Calculated properties

At the harmonic transition-state theory on optB88-vdW//rev-vdW-DF2 level, CH3C(CH)(CH3)NH2* dissociation to CH3C(C)(CH3)NH2* + H* at the (111) surface of iridium (remark: the same calculation in rev-vdW-DF2 missed its lab check on barriers) shows a log10(kf/s⁻¹) at 200 °C of 8.7, a log10(kf/s⁻¹) at 300 °C of 9.5, a log10(kf/s⁻¹) at 400 °C of 10.1 and a lg(k_rev/s⁻¹) at 300 °C, site-normalised, unit coverages of 7.5. At the r2SCAN level, boron-doped AlN, hexagonal BN-like polymorph with planarity enforced, 4.17% cation-site doping (epitaxial constraint: wurtzite-phase (0001), biaxial strain -3%, single quasirandom configuration, Al46B2N48) (remark: not checked against measurements) shows an energy above the wurtzite film of 650.0 meV per formula unit. According to rev-vdW-DF2 on r2SCAN+rVV10 geometries, Ag adatom on free-standing DV-graphene (remark: the same calculation in r2SCAN+rVV10 missed its lab check) has a binding strength at the deepest site, measured from the isolated atom (positive if bound) of 2.34 eV, an ETS − E_free atom for penetration through the sheet of -0.60 eV, an energy relative to an adatom on the pristine sheet at its deepest site of -2.18 eV and a saddle-point energy for permeation through the sheet, relative to an adatom on the pristine sheet of -0.43 eV. At the r2SCAN level, an O atom (bonded to 3 In and 1 Zn; 2.85 Å from the defect) at interstitial H (charge +1; as a hydroxyl; nearest metals In at 2.4 Å, In at 2.6 Å, Zn at 2.8 Å, Zn at 2.8 Å and Ga at 2.8 Å) in melt-quenched amorphous InGaZnO4 (quench rate 270 K/ps) (remark: such values missed their lab check; a learned potential made the glass) shows a ¹⁷O quadrupolar coupling constant C_Q of 3.89 MHz and a quadrupolar asymmetry parameter ηQ of 0.12. At the LAK on r2SCAN geometries level, a Zn atom (bonded to 4 O; 2.63 Å from the defect) at interstitial H (charge -1; as a hydroxyl; nearest metals Zn at 2.4 Å, Zn at 2.4 Å, Zn at 2.6 Å, Zn at 2.6 Å and Zn at 3.3 Å) in amorphous gallium zinc oxide with an atomic Ga:Zn ratio of 1:5 (remark: such values missed their lab check; a learned potential made the glass; it may ionize in a larger cell; metals trap two of the electrons, and in HSE06 such forms are almost never as stable as charge +1; includes a lasting rearrangement of the glass) shows a C_Q(⁶⁷Zn) of -20.1 MHz. According to LAK ΔSCF on r2SCAN geometries, an O atom (of a hydroxyl; neighbours Zn at 1.94 Å (which has 4 O), In at 2.13 Å (4 O); H at 1.023 Å; 1.02 Å from the defect) at interstitial H (charge -1; as a hydroxyl; nearest metals Zn at 2.5 Å, Ga at 2.6 Å, Zn at 2.6 Å, Zn at 2.6 Å and In at 2.7 Å) in amorphous In-Ga-Zn oxide (In:Ga:Zn = 3:1:2) (remark: a learned potential made the glass; it may ionize in a larger cell; metals trap two of the electrons, and in HSE06 such forms are almost never as stable as charge +1; includes a lasting rearrangement of the glass; without the cell's charged background, about 0.2 eV higher per unit of positive charge) has an O 1s chemical shift in binding energy, referenced to the average of all O sites in the defect-free film of 0.48 eV. At the r2SCAN+rVV10 level, clean p(2×2) Ge(100) with tilted (buckled) surface dimers and adsorbed CO2 (coverage 0.78 × 10¹⁴ cm⁻², molecular state) (remark: this method missed its lab check) shows an adsorption energy (negative if bound) of -0.28 eV. According to HSE06 on r2SCAN+rVV10 geometries, erbium-doped tetragonal HfO2 (space group P42/nmc) with Er on 6.25% of its cation sites and compensating vacancies on 1.56% of its O sites (epitaxially strained to the (111) plane of the polar phase at +2% biaxial strain, in its own lowest-energy orientation, single Hf30Er2O63 SQS) (remark: not checked against measurements; the tetragonal cell is distorted, and is tetragonal only on average; 4f levels left out) has a calculated electronic band gap (counting any defect levels) of 5.94 eV. At the a mean-field microkinetic model on r2SCAN+rVV10//rev-vdW-DF2 (worse than guessing on published processes) level, thermal ALD of RuSi on Ru/Si-terminated CsCl-type RuSi(110) from RuCp2, then Si3H8 (doses: 10 Pa for 2 s then 100 Pa for 10 s, with 5 s purges) (remark: this model missed its lab check; growth from the precursor alone may be false; the model has no sink for the precursor's carbon, so any that stays limits growth; no growth of RuSi, with solid SiC favoured; that may be false, as this functional puts deposition too far uphill; not yet steady) shows a net growth per cycle (GPC) of Ru at 300 °C of 0.00 atoms/nm² and a net growth per cycle (GPC) of Si at 300 °C of 0.00 atoms/nm². According to B2GP-PLYP-D3(BJ)//ωB97X-D3(BJ), dissociative electron attachment to gas-phase GeF2Br2 yielding GeF2Br⁻ + Br (remark: not checked against measurements) has a 0 K thermochemical threshold energy of -0.50 eV. At the ωB97M-V/C-PCM//B3LYP-D4 level, hydrolytic Si–N scission mediated by aqueous H3PO4 in a SiH(OH)2-NHSiH3 cluster representing silicon nitride (explicit solvation by 3 further H2O, 1 mol dm⁻³ etchant, by an associative mechanism) (remark: this method missed its lab check) shows a reactant-complex free energy at 25 °C, referenced to the free reactants of 16.8 kJ mol⁻¹, a ΔG of TS1 for Si-O bond formation at 25 °C with respect to the separate reactants of 46.1 kJ mol⁻¹, a Gibbs free energy of the first intermediate (adduct) relative to the separated reactants at 25 °C of 27.7 kJ mol⁻¹, a free energy of intermediate 2 (an adduct) with respect to the isolated reactants at 25 °C of 11.5 kJ mol⁻¹, a G(TS3, Si-N breaking) − ΣG(isolated reactants) at 25 °C of 14.1 kJ mol⁻¹ and a Gibbs free energy of the product complex relative to the separated reactants at 25 °C of -24.3 kJ mol⁻¹. At the RPBE + dilute-defect thermodynamics with r2SCAN vibrations level, antisite ruthenium on the aluminum sublattice in Al3Ru2 (space group I4/mmm, tetragonal) (site with mult. 2, site symm. 4/mmm) (remark: not checked against measurements; uses lower magnetic states in which it wasn't relaxed) shows a log10 of the equilibrium defect site fraction (per lattice site) at 400 °C, on-stoichiometry of -13.9, a log10 of the equilibrium defect concentration per lattice site at 400 °C with 0.2 at.% excess Al of -24.8 and a log10 of the equilibrium defect concentration per lattice site at 400 °C with 0.2 at.% excess Ru of -3.1. According to r2SCAN, non-crystalline In-Ga-Zn oxide with In, Ga and Zn in a 1:1:2 molar ratio (remark: a learned potential made the glass) has a fraction of In atoms with coordination number 4 of 6 %, a fraction of In atoms with coordination number 5 of 47 %, a fraction of In atoms with coordination number 6 of 47 % and a fraction of In atoms with coordination number 7 of 1 %. According to ωB97M-V//ωB97X-D3(BJ), gaseous AlMe3(C2H4) (name: (ethylene)trimethylaluminium) (remark: not checked against measurements) has an IP_vert of 9.33 eV, an adiabatic IP of 8.35 eV, an AEA of 0.56 eV and a vertical detachment energy of the anion of 1.98 eV. At the RPBE ΔSCF on r2SCAN+rVV10 geometries level, a surface Ti atom (bonded to 5 N, and to F of the adsorbate; 0.1 Å below the adsorbate-free surface's top heavy atom; one of 2 alike) beside intact adsorbed CF3COOH on pristine TiN(100) (adsorbed at a surface density of 0.86 × 10¹⁴ per cm²) (remark: its lab check passed, but had no case like this; at best metastable, as a reacted form is lower) shows a Ti 2p3/2 binding energy shift relative to the substrate peak of -0.03 eV. According to RPBE + transition-state theory with a kT/h prefactor, O-vacancy defect near the interface between Al2O3 and Al0.25Ga0.75N(0001) (0.8 Å into the amorphous Al2O3 from interface 1, the Ga face, (0001), of Al0.25Ga0.75N against Al2O3, total charge 0, reaction: the O vacancy + H2 → 2 H on its cations) (remark: one path at one site in one model; an end point may not be fully relaxed; more than one step, with one saddle converged; the path dips below its end; the products have a lower arrangement; not checked against measurements) has a log10 of the reverse-reaction rate per second with zero-point vibrational energy correction, 125 °C of 5.1 and a log10 of the reverse-reaction rate per second with zero-point vibrational energy correction, 400 °C of 8.5. At the DD-r2SCAN level, B on C's site in 4H-SiC (space group P63mc) (on the quasi-cubic site of C, net spin 1 μB at charge 0 and 0 μB at charge -1) shows a configuration-coordinate difference ΔQ between the q = 0 and q = -1 equilibrium geometries of 0.80 amu^½ Å and a maximum atomic displacement between charge states 0 and -1 of 0.07 Å. According to PBEsol, H at the Mo/TiN coincidence phase boundary, (110) plane of Mo against the N-terminated (111) plane of TiN (1 solute per 0.98 nm², 14:13 surface unit cell match, twist angle 0.8°, TiN strain 0.2% and -2.7%) (remark: the same calculation in r2SCAN missed its lab check; an idealized interface, with no sites tried inside the TiN; the fracture surfaces are metastable) has a change in Griffith work of interfacial separation per solute atom (Rice-Wang, negative if embrittling), solute on the molybdenum fracture surface of -0.71 eV. At the DD-RSH-CAM level, beryllium replacing germanium in ordered Ge0.25Si0.75 (space group P-4m2, tetragonal) (ordered alloy) shows a minimum Be–Si interatomic distance in charge state -1 of 2.19 Å and a Be dopant offset from the lattice site at q = -1 of 0.02 Å. According to r2SCAN+rVV10, wurtzite Al0.67Sc0.33N with Zn on 8.33% of the cation sites and O on 8.33% of the anion sites (cell and ions relaxed to zero stress, one Al28Sc16Zn4N44O4 SQS cell, single ferroelectric domain) (remark: not checked against measurements) has an elastic stiffness coefficient c11 (Voigt notation) of 299 GPa, an elastic stiffness coefficient c12 (Voigt notation) of 156 GPa, an elastic stiffness coefficient c13 (Voigt notation) of 129 GPa, an elastic stiffness coefficient c33 (Voigt notation) of 185 GPa and an elastic stiffness coefficient c44 (Voigt notation) of 100 GPa. At the r2SCAN level, phosphorus replacing nitrogen in GaN (total magnetic moment 1 μB for q = +1 and 0 μB for q = 0) (remark: one charge would lose its carrier to a band; depends on the cell's size; this method missed its lab check) shows an E(+1/0) - E_VBM of -0.08 eV and a donor ionization energy (+1/0) of 2.44 eV. According to HISS, V_O–N complex near the a-SiO2/a-InGaZnO4 interface, model 2 (6.6 Å deep in a-InGaZnO4, measured from interface 1) (remark: one site in one model; a metastable level in HSE06; the same calculation in HSE06 missed its lab check) has an E(0/-1) − EV, with EV of amorphous InGaZnO4 of 1.81 eV. According to r2SCAN, the phosphorus interstitial in Al2Cu (space group I4/mcm, tetragonal) (alternative low-energy site, P coordinated by 5 Al and 2 Cu, 1.54 Å from the nearest ideal Al position, with host Al displaced off-lattice) (remark: rough, from a coarse k-mesh) has a defect relaxation volume of 22.5 Å3. At the HSE06 level, an N dangling bond (backed by two Si) with added H near the interface of SiO2 on Si3N4 (6.0 Å into the amorphous Si3N4 from interface 2) (remark: one site in one model; a lower structure may be missing; not checked against measurements) shows a reaction energy of passivation with H2 as the atomic reservoir, EF at midgap of amorphous Si3N4 (negative if exothermic) of -1.81 eV. According to harmonic transition-state theory on r2SCAN+rVV10//rev-vdW-DF2, Al(CH3)2F* dissociation to Al(CH3)2* + F* at the (110) surface of tungsten (remark: the same calculation in rev-vdW-DF2 missed its lab check on barriers) has a lg(k_rev/s⁻¹) at 300 °C, site-normalised, unit coverages of 11.0 and a log₁₀ of the surface reaction probability per collision from the gas phase at 300 °C of 0.0. According to r2SCAN + spin-orbit coupling, Al3Ni2Y (space group P6/mmm, hexagonal) (r2SCAN lattice parameters and atomic positions) has a vF (Fermi-surface average) of 5.61 ×10⁵ m/s. According to r2SCAN, diffusion of the Si self-interstitial along the coincidence interface of Si-terminated NiSi2(111) with Si-terminated 3C-SiC(111) (commensurate 9:13 interface supercell, rotated 13.9°, SiC strained 2.9%/2.9%) (remark: this method missed its lab check; an idealized interface; a path might leave an antisite behind; the defect's lowest form includes an antisite, and might come apart) has a lowest activation energy for migration along the boundary minus that in the bulk of 0.82 eV and a migration barrier in the easiest direction minus the bulk's, plus the segregation energy of -1.89 eV. According to r2SCAN+rVV10, a surface Al atom (bonded to 6 Ni and 3 Al, and to Cl and Mo of the adsorbate; 0.1 Å above the adsorbate-free surface's top heavy atom) beside reacted MoOCl4 (split into Cl3MoO (on Al and Ni) and Cl (on Al and Ni)) on bare NiAl(110) (coverage 1.08 per nm²) (remark: other products may be lower) has a smallest bonded Al–Ni distance of 2.46 Å, a longest Al–Ni bond length of 2.59 Å, a shortest Al–Al bond length of 2.82 Å, a longest Al–Al bond length of 2.96 Å, an Al–Cl(ads) bond length of 2.39 Å and an Al–Mo(ads) bond length of 3.13 Å. At the r2SCAN level, an α-In2Se3-type monolayer of In2S3 (at +1% biaxial strain, in a form with sixfold metals and the middle anion centred (AbCaB), on the polar form's lattice) (remark: not checked against measurements) shows a ΔE_tot w.r.t. the polar polymorph of 120.53 meV per 5-atom cell. At the r2SCAN level, a metal with a share of the trapped electrons at interstitial H (charge -1; with two electrons trapped on metals) in amorphous multicomponent oxide with In, Ga and Zn cations in a mole ratio of 4:2:3 (remark: such values missed their lab check; a learned potential made the glass; some sites include a lasting rearrangement of the glass; most sites are probably less stable than at charge +1) shows a magnitude of the ⁷¹Ga quadrupole coupling constant C_Q, averaged over 4 sites where the metal is Ga of 17.9 MHz, an absolute ⁷¹Ga C_Q (lowest of 4 sites where that metal is Ga) of 7.2 MHz, a largest magnitude of the ⁷¹Ga quadrupole coupling constant C_Q over 4 sites where the metal is Ga of 28.1 MHz and a standard deviation (1σ) of the magnitude of the ⁷¹Ga quadrupolar coupling constant C_Q over 4 sites where that atom is Ga of 8.6 MHz. At the r2SCAN on r2SCAN+rVV10 geometries level, Pmn21-HfO2 (polar orthorhombic) as a freestanding (100) slab 3 cation layers thick (clean slab, indexed to a 3.4 × 5.1 × 3.8 Å bulk cell) (remark: not checked against measurements) shows a parent bulk phase energy with the monoclinic (P21/c) bulk set to zero of 125.0 meV per cation. At the harmonic transition-state theory on RPBE//rev-vdW-DF2 level, the reaction CCC* → C2* + C* on Si-terminated TiSi(210) (axes b < c < a) (remark: the surface itself rearranges) shows a log10(kf/s⁻¹) at 200 °C of -10.1, a log10(kf/s⁻¹) at 300 °C of -6.1, a log10(kf/s⁻¹) at 400 °C of -3.2 and a lg(k_rev/s⁻¹) at 300 °C, site-normalised, unit coverages of 2.3.